Crystal, Symmetry, Functional, Result
C2H10Ce2F10N2, C2/c, r²SCAN+rVV10, C-site Vzz 3.63 ×10²¹ V/m²; EFG asymmetry parameter η at the C site 0.37
Tl3Ba, Cmcm, r²SCAN, compression modulus 30 GPa
AlRuCoCr, F-43m, r²SCAN shifted to the HSE06 gap, refractive index in the long-wavelength limit 6.80; electronic dielectric constant 46.3; refractive index at a wavelength of 589 nm 4.59; direct optical absorption onset E_onset at 1 μm⁻¹ 0.50 eV; calculated energy difference ΔE (absorption onset minus band gap) 0.04 eV; direct optical absorption onset E_onset at 10 μm⁻¹ 0.75 eV
Cr4Rh3Ir2, C2/m, r²SCAN, mean Bader basin volume V_Bader of Cr 10.0 Å3; mean Bader basin volume V_Bader of Rh 15.6 Å3; mean Bader basin volume V_Bader of Ir 18.1 Å3